Simulation summary

Task: estimate the DFT (r2SCAN) result for La$_3$AgAl$_3$Ge$_2$ [P$\bar{6}$2m].
Answer: density of states within about 0.2 eV of the Fermi level 0.457 states/eV per atom

Task: estimate the r²SCAN0 result for Ca$_6$HfS$_8$ [Fm$\bar{3}$m].
Answer: computed widest gap near the Fermi level 4.243 eV and computed gap between filled and empty levels 4.243 eV

Q: What does hybrid DFT (HSE06) give for the neutral v$_{\mathrm{Te}}$ defect in ordered HgS$_{0.25}$Se$_{0.25}$Te$_{0.5}$ [I$\bar{4}$2m] (32-atom cell)?
A: The computed widest gap near the Fermi level is 0.473 eV and the computed gap between filled and empty levels is 0.473 eV.

Task: estimate the DFT-PBEsol result for Hf$_6$VSb$_2$ [P31m].
Answer: density of states within about 0.4 eV of the Fermi level 0.772 states/eV per atom

Q: What does r²SCAN+D3(BJ) give for the neutral Zn$_{\mathrm{Ti}}$ defect (site 3 of 3) in Ti$_5$Ir$_6$Zn [C2/m] (24-atom cell, from the pure elements)?
A: The defect formation energy is 0.4 eV.

Q: What does vdW-DF3-opt2 give for a (100) slab of WTi$_3$Mo$_2$C$_6$ [C2/m] (13.7 Å film)?
A: The computed band gap is 0.0 eV.

Task: estimate the DFT (LDA) result for the Ti$_{\mathrm{Hf}}$ defect in HfNbWC$_3$ [P3m1] (1 in 4).
Answer: density of states within about 0.4 eV of the Fermi level 0.291 states/eV per atom

Q: What does GAM give for a (10$\bar{1}$1) slab of FeNi$_6$ [R$\bar{3}$] (12.3 Å film) (remark: doubtful: it includes the strain energy of another functional's geometry)?
A: The surface energy is 2.5 J/m2.